Q: What does r²SCAN on r²SCAN+rVV10 geometries give for a free-standing ZrO2 slab (parent phase: polar orthorhombic Pca21, orientation: (001), cation layers: 6) (P along c, 1×2 supercell, 2 × (OH⁻ on the P+ face, H⁺ on the P− face), 1 Y_Zr and 1 H_i per 53 Å² cell, dopants in the surface cation layer of the P+ face) (remark: not checked against measurements; includes a lasting rearrangement of the host; sensitive to the arrangement of H)?
A: The ΔE_vac(doped) − ΔE_vac(undoped) with ΔE_vac taken as positive minus negative polar face is -0.49 eV.

Task: estimate the LDA on r²SCAN+rVV10 geometries result for a free-standing (-111) film of 6 cation layers cut from monoclinic (P21/c) Hf0.5Zr0.5O2 (Hf and Zr in alternate planes, with 2 H2O taken up on each face, doped with 1 Sr for Hf and 1 O vacancy per 44 Å² cell, dopants in the outermost cation layer at the face with the higher vacuum level before doping) (remark: not checked against measurements; sensitive to the arrangement of H).
Answer: change in vacuum level difference upon doping (initially higher-E_vac face minus initially lower-E_vac face) -0.74 eV

Task: estimate the PBEsol on r²SCAN+rVV10 geometries result for a free-standing Hf0.5Zr0.5O2 slab (parent phase: polar orthorhombic Pca21, orientation: (001), cation layers: 6) (P along c, Hf and Zr in alternate planes, 1×2 periodicity, 2 OH⁻ on the positive polar surface and 2 H⁺ on the negative polar surface, doping 1 Mg_Hf and 1 V_O per 53 Å², dopant sites in the top cation layer of the positive polar surface) (remark: not checked against measurements; sensitive to the arrangement of H).
Answer: ΔE_vac(doped) − ΔE_vac(undoped) with ΔE_vac taken as positive minus negative polar face 0.29 eV